Formula	Symmetry	Method	Result
Na₇In₃Se₈	P1̄	r2SCAN+rVV10	first-neighbor distance r(In–Se) 2.53 Å; first-neighbor distance r(Na–Se) 2.83 Å
Cu2ZnSnTe2Se2	C2	r2SCAN+rVV10	ratio of bulk to shear moduli (K/G) 2.41; longitudinal sound velocity 3.98 km s⁻¹; S-wave velocity VS 2.06 km s⁻¹; mean acoustic wave velocity 2.30 km s⁻¹; θD 233 K; minimum lattice contribution to the thermal conductivity 0.52 W m-1 K-1